Formula  Space group  Functional  Result
monoclinic C₆H₁₄N₈O₂  C2/c  r2SCAN+rVV10  mean C Bader volume 7.7 Å³; mean H Bader volume 4.5 Å³; mean O Bader volume 19.6 Å³; mean N Bader volume 13.5 Å³
trigonal Mg₆Rh₂Au  P-3m1  DFT (r2SCAN)  ε2^inter(3 eV) 12; ε2^inter(5 eV) 4.4